{"compound": "amorphous InGaZnO4 (cooled at 270 K/ps)", "system": "O atom (bonded to 3 Ga; 3.40 Å from the defect) at interstitial H (charge -1; as H on metal; nearest metals Ga at 1.6 Å, Zn at 2.5 Å, Zn at 2.8 Å, Ga at 3.1 Å and Ga at 3.2 Å)", "method": "LAK on r2SCAN geometries", "remark": "such values missed their lab check; a learned potential made the glass; usually not the lowest form at this charge", "¹⁷O C_Q [MHz]": 6.05}
{"compound": "amorphous InGaO_x (In/Ga = 3/1)", "system": "O atom (bonded to 4 In; 3.74 Å from the defect) at an O vacancy (charge 0; the missing O was bonded to 3 In and 1 Ga; nearest metals In at 1.9 Å, In at 2.2 Å, In at 2.5 Å, Ga at 3.1 Å and Ga at 3.5 Å)", "method": "LAK on r2SCAN geometries", "remark": "such values missed their lab check; a learned potential made the glass; it may ionize in a larger cell; includes a lasting rearrangement of the glass; the sign means little, as η is near 1", "¹⁷O C_Q [MHz]": 2.19}
{"compound": "amorphous InZnO_x (In/Zn = 2/1)", "system": "O atom (bonded to 3 In and 1 Zn at 1.96 to 2.41 Å), defect-free, quenched sample 1", "method": "r2SCAN with semicore states", "remark": "such values missed their lab check; a learned potential made the glass", "¹⁷O C_Q [MHz]": 3.30}
{"compound": "a-InGaZnO (In:Ga:Zn = 2:2:1)", "system": "O atom (bonded to 2 Ga and 1 Zn at 1.86 to 1.97 Å), defect-free, quenched sample 6", "method": "HSE06 on r2SCAN geometries", "remark": "such values missed their lab check; a learned potential made the glass", "¹⁷O C_Q [MHz]": 5.40}
{"compound": "a-InGaZnO (In:Ga:Zn = 2:1:1)", "system": "O atom (bonded to 2 In and 1 Ga; 2.93 Å from the defect) at interstitial H (charge -1; as H on metal; nearest metals Ga at 1.7 Å, Ga at 1.7 Å, Ga at 2.8 Å, Ga at 3.1 Å and Zn at 3.3 Å)", "method": "HSE06 on r2SCAN geometries", "remark": "such values missed their lab check; a learned potential made the glass; usually not the lowest form at this charge", "¹⁷O C_Q [MHz]": 5.65}
{"compound": "a-InGaZnO (In:Ga:Zn = 1:1:2)", "system": "O atom (neighbours Ga at 1.90 Å (which has 4 O), Ga at 1.90 Å (4 O), Ga at 2.04 Å (4 O); 2.67 Å from the defect) at an O vacancy holding one H (charge -1; as H on metal; the missing O was bonded to 2 Ga and 1 Zn; nearest metals In at 1.8 Å, Zn at 2.1 Å, Ga at 2.7 Å, In at 3.0 Å and Ga at 3.1 Å)", "method": "HSE06 on r2SCAN geometries", "remark": "such values missed their lab check; a learned potential made the glass; it may ionize in a larger cell; metals trap two of the electrons, and in HSE06 such forms are almost never as stable as charge +1", "¹⁷O C_Q [MHz]": 5.60, "electric-field-gradient (EFG) asymmetry η": 0.42}